Calculated properties

1. acac/Ru(0001), 1.02 nm² cell, acac: acetylacetonate: r2SCAN+rVV10//rev-vdW-DF2 (remark: not checked against measurements) adsorbate formation energy, averaged over all adsorbates at 1.0/nm², with respect to CH4(g), H2O(g) and H2(g) 3.91 eV, adsorbate formation energy, averaged over all adsorbates at 2.0/nm², with respect to CH4(g), H2O(g) and H2(g) 3.78 eV, adsorbate formation energy, averaged over all adsorbates at 2.9/nm², with respect to CH4(g), H2O(g) and H2(g) 4.28 eV, adsorbate formation energy, averaged over all adsorbates at 3.9/nm², with respect to CH4(g), H2O(g) and H2(g) 4.70 eV, adsorbate formation energy, averaged over all adsorbates at 4.9/nm², with respect to CH4(g), H2O(g) and H2(g) 5.15 eV
2. adlayer of atomic Rh on Rh(111), 1.01 nm² cell: optB88-vdW//rev-vdW-DF2 (remark: not checked against measurements; lies above a mixture of thinner and denser layers in rev-vdW-DF2) average formation energy per adsorbate at a coverage of 4.0 nm⁻², relative to bulk Rh 0.89 eV, average formation energy per adsorbate at a coverage of 6.0 nm⁻², relative to bulk Rh 0.71 eV, average formation energy per adsorbate at a coverage of 7.9 nm⁻², relative to bulk Rh 0.49 eV, average formation energy per adsorbate at a coverage of 9.9 nm⁻², relative to bulk Rh 0.40 eV, average formation energy per adsorbate at a coverage of 11.9 nm⁻², relative to bulk Rh 0.25 eV, average formation energy per adsorbate at a coverage of 13.9 nm⁻², relative to bulk Rh 0.14 eV
3. an adlayer of SiH3 on Si-terminated MnP-type RhSi(011) (axes b < a < c), 1.58 nm² cell: RPBE//rev-vdW-DF2 (remark: not checked against measurements; at best metastable in rev-vdW-DF2) mean reaction energy per adsorbate for forming the adlayer from SiH4(g) and H2(g), at 0.6 nm⁻² -0.59 eV, mean reaction energy per adsorbate for forming the adlayer from SiH4(g) and H2(g), at 8.2 nm⁻² 0.00 eV, mean reaction energy per adsorbate for forming the adlayer from SiH4(g) and H2(g), at 8.8 nm⁻² 0.08 eV
4. F adlayer on the Al-terminated Al3Ta(110) surface, 1.4 nm² cell: RPBE//rev-vdW-DF2 (remark: not checked against measurements; the surface itself rearranges; lies above a mixture of thinner and denser layers in rev-vdW-DF2; may be far too high, as forms that rebuild the surface were set aside) mean reaction energy per adsorbate for forming the adlayer from F2(g), at 12.9 nm⁻² -3.98 eV
5. hexagonal MoSi2(10-11) slab with a layer of H adatoms on its Si-terminated surface, 1.07 nm² cell: RPBE//rev-vdW-DF2 (remark: not checked against measurements) mean reaction energy per adsorbate for forming the adlayer from H2(g), at 0.9 nm⁻² -0.31 eV, mean reaction energy per adsorbate for forming the adlayer from H2(g), at 3.7 nm⁻² -0.27 eV, mean reaction energy per adsorbate for forming the adlayer from H2(g), at 5.6 nm⁻² -0.22 eV, mean reaction energy per adsorbate for forming the adlayer from H2(g), at 11.2 nm⁻² -0.16 eV, mean reaction energy per adsorbate for forming the adlayer from H2(g), at 13.1 nm⁻² -0.13 eV, mean reaction energy per adsorbate for forming the adlayer from H2(g), at 15.0 nm⁻² -0.12 eV
6. Co(0001) bearing an EtCp adlayer, 0.85 nm² cell: r2SCAN+rVV10//rev-vdW-DF2 (remark: not checked against measurements) mean reaction energy per adsorbate for forming the adlayer from CH4(g) and H2(g), at 1.2 nm⁻² 6.14 eV
7. SiCl adlayer on the Si-terminated Mo3Si (110) facet, 1.35 nm² cell: r2SCAN+rVV10//rev-vdW-DF2 (remark: not checked against measurements) adsorbate formation energy, averaged over all adsorbates at 9.6/nm², with respect to SiH4(g), HCl(g) and H2(g) -1.21 eV, adsorbate formation energy, averaged over all adsorbates at 11.8/nm², with respect to SiH4(g), HCl(g) and H2(g) -0.94 eV
8. atomic tungsten adsorbed as a layer on Si-terminated tetragonal WSi2(112), 1.24 nm² cell: RPBE//rev-vdW-DF2 (remark: not checked against measurements; the surface itself rearranges; at best metastable in rev-vdW-DF2; lies above a mixture of thinner and denser layers in rev-vdW-DF2) average formation energy per adsorbate at a coverage of 6.4 nm⁻², relative to bulk W 1.03 eV